1. Cu2AlInF8 (space group Immm): DFT (r2SCAN) net moment 0.01 μB per atom
2. CoFe (space group Cmmm): DFT (LDA) net moment 2.07 μB per atom [measured: CoFe (Pm-3m): saturation moment per atom = 2.5 μB (0 K)]
3. (11-20)-oriented CoCu surface (space group P-6m2), 8.6 Å film: DFT-PBE net moment 0.83 μB per atom
4. Fe<sub>2</sub>PtNi<sub>9</sub> (space group P4/mmm): DFT-PBEsol net moment 0.98 μB per atom
5. FeNiB2 (space group Amm2), (010) surface, 7.1 Å film: RPBE net moment 0.35 μB per atom
6. hübnerite (manganese(II) tungstate), (001) slab, 7.5 Å thick layer: PW91 net moment 0.83 μB per atom
7. CrSeTe (space group P3m1), sheet, 3 layers: vdW-DF-cx net moment 0.79 μB per atom
8. Ru2FePb (space group Fm-3m), (110) surface, 11.0 Å film: LDA (VWN) net moment 0.92 μB per atom
9. (001)-oriented Co surface (space group Fm-3m), 5.2 Å film: PW91 net moment 1.77 μB per atom
10. ZrCrRu2 (space group P4/mmm), (110) surface, 4.5 Å film: DFT-PBE net moment 0.51 μB per atom
11. NiFe (space group R-3m), (10-10) surface, 3.6 Å film: DFT (LDA) net moment 1.77 μB per atom
12. CoNiCu, film with its surfaces parallel to the (100) planes, about 12 Å thick ({0001} on the underlying hexagonal axes), with Ru for the outermost Co: DFT (r2SCAN) net moment 0.63 μB per atom
13. VOCl (space group Pmmn), 2D sheet, 2 layers: PBE+D3(BJ) net moment 0.67 μB per atom
14. (111)-oriented Cu3Au-type PtNi<sub>3</sub> surface, 6.2 Å film: DFT-PBEsol net moment 0.62 μB per atom
15. (010)-oriented NaCoF<sub>4</sub> surface (space group Cmmm), 14.2 Å film: PBEsol+U net moment 0.67 μB per atom
16. Cu2SeSO8 (space group Amm2, No. 38): DFT-PBE net moment 0.17 μB per atom
17. (010)-oriented MnFeB<sub>2</sub> surface (space group Pmc2<sub>1</sub>), 12.1 Å film: DFT-PBEsol net moment 0.82 μB per atom
18. CoNiAl<sub>2</sub>, film with its surfaces parallel to the (110) planes, about 8 Å thick, with Fe for the outermost Al: DFT-PBEsol net moment 1.03 μB per atom
19. (001)-oriented B20 MnGe surface, 9.2 Å film: RPBE net moment 0.85 μB per atom
20. (100)-oriented Co<sub>3</sub>Ag surface (space group Pmmn), 6.2 Å film: DFT-PBE net moment 1.31 μB per atom
21. (001)-oriented Fe<sub>2</sub>Si surface (space group I4/mmm), 4.4 Å film: DFT (LDA) net moment 1.31 μB per atom
22. W<sub>2</sub>MoSi<sub>6</sub>, film with its surfaces parallel to the (001) planes, about 10 Å thick ({100} on the underlying tetragonal axes), with Hf for the outermost W: DFT-PBEsol net moment 0.00 μB per atom
23. PdNi, film with its surfaces parallel to the (100) planes, about 13 Å thick ({111} on the underlying cubic axes): LDA (VWN) net moment 0.54 μB per atom
24. L12 Pt3Mn (space group Pm-3m), (111) surface, 9.1 Å film: WC net moment 1.10 μB per atom